{"formula": "zincblende carborundum", "case": "Te substitutional on C (Te_C), q = +1, 1 unpaired spin", "xc": "DFT (r2SCAN)", "on-site IFC of Te (isotropic) [eV/Å²]": 25.3}